Computed values

1. YScPtAu [F-43m, no. 216]: r²SCAN electrons per atom (filled shells, Y 4d) 2.2, band centre from the Fermi level (filled shells, Y 4d) -3.01 eV, electrons per atom (filled shells, Sc 3d) 1.7, band centre from the Fermi level (filled shells, Sc 3d) -2.48 eV, electrons per atom (filled shells, Pt 5d) 9.0, band centre from the Fermi level (filled shells, Pt 5d) -3.43 eV